Simulation summary

* AlNbC2 (space group P-6m2): PBEsol+SOC density of states within about 0.2 eV of the Fermi level 0.115 states/eV per atom